Compound & System & Method & Remark & Result \\
\hline
dissociation of adsorbed SiF$_3$I into adsorbed SiF$_2$I and F on the Co/Si-terminated CoSi$_2$(110) surface & - & harmonic transition-state theory on RPBE//rev-vdW-DF2 & the path may rise further; only an estimate, as no saddle converged; the reactant is unbound in this method, so this means little & log10(k$_f$/s⁻¹) at 200 °C 7.0; log10(k$_f$/s⁻¹) at 300 °C 7.9; log10(k$_f$/s⁻¹) at 400 °C 8.5 \\
gaseous RuH2(PF3)3 & name: dihydridotris(trifluorophosphine)ruthenium & G0W0@ωB97X-D3(BJ)//ωB97X-D3(BJ) & not checked against measurements & binding energy of occupied level 13, counted from the highest, with levels of like energy grouped 19.6 eV; binding energy of occupied level 14, counted from the highest, with levels of like energy grouped 22.7 eV; binding energy of occupied level 15, counted from the highest, with levels of like energy grouped 38.5 eV; binding energy of occupied level 16, counted from the highest, with levels of like energy grouped 40.0 eV \\